Simulation summary

HSE06 hybrid DFT predicts that the (001) surface of CaAgGe₂ (No. 62) (11.1 Å thick) has a computed band gap E_g of 0.00 eV.

DFT (PBEsol) gives a slab cut parallel to the (100) plane of AgZn₂GaS₄ (~11 Å slab cut parallel to {110} of the tetragonal parent structure, with Te occupying the outermost S sites) a ⟨d_NN⟩ of 2.318 Å, a vertical distance between the top and bottom atoms of 11.92 Å and a minimum distance d_min from a substitution site to any atom in the rest of the slab of 2.463 Å.

r2SCAN meta-GGA gives Mg₆Pt₅Au (No. 10) a mean density of states in a window of roughly ±0.4 eV centred on E_F of 0.227 states/eV per atom.

r2SCAN meta-GGA predicts that a neutral Cd vacancy (site 2 of 6) in Cd6SeTe5 (P3m1) (36-atom cell) (remark: doubtful: the moment doesn't fit the electron count, so bands are partly filled on this k-mesh) has a total spin moment m_s of the cell of 1.025 μ_B and a max. atomic spin moment m_s of 0.161 μ_B.

MACE-MPA-0 (machine-learned potential) gives GdY₃C₈ (No. 71) a bulk elastic modulus of 111 GPa.

PBEsol+D3(BJ) gives CsCaSbCl6 (P312) a computed band gap E_g of 3.53 eV.

PET-OMAD-S (machine-learned potential) gives a Pb-on-Sb substitution (PbSb) in Sc₄CSb₂ (No. 139) (1/10 substitution) an energy of substitution of 0.82 eV.

vdW-DF-C09 gives the (010) surface of Cs₂CaClI₃ (No. 71) (15.1 Å thick) an electron affinity χ of 1.43 eV.

DFT-LDA predicts that the (010) surface of Sc₆Se₅S (No. 12) (17.1 Å thick) (remark: doubtful: it includes the strain energy of another functional's geometry) has a surface energy per unit area of 1.01 J/m2.

r2SCAN+D3(BJ)-ATM predicts that a 2D sheet of CuC₄N₂H₄Cl₂ (No. 12) (3 ML) has a magnetic moment of 0.08 μB/atom.

PBEsol+DMFT gives Fe₂Pt₃Ni (No. 123) a highest long-lived on-site d-electron moment in the paramagnetic (PM) phase of 2.545 μ_B and a maximum equal-time d-shell moment of 2.793 μ_B.

BEEF-vdW gives Au substituting for Ni in HNiOCl (Cm) (1 in 9) (remark: doubtful: it includes the strain energy of another functional's geometry) an energy of substitution of 2.59 eV.